Computed values

Q: What does r2SCAN give for cadmium hydroxybromide (Cd(OH)Br) (space group P6_3mc, No. 186)?
A: The ε∞ (r2SCAN) is 3.85.

Q: What does r2SCAN give for silicon disulfide (SiS2) (space group Pna2_1, No. 33)?
A: The total magnetic moment per atom is 0.00 Bohr magnetons per atom.

Task: estimate the PBEsol with the coupling to phonons result for LiCoTe2 (space group P-3m1, No. 164).
Answer: linear specific heat coefficient 4.87 mJ/(mol K²)

Q: What does r2SCAN give for germanium diphosphide (GeP2) (space group Pnma, No. 62)?
A: The crystal density is 3.29 g/cm3 and the cohesive energy Ec is 3.57 eV atom⁻¹.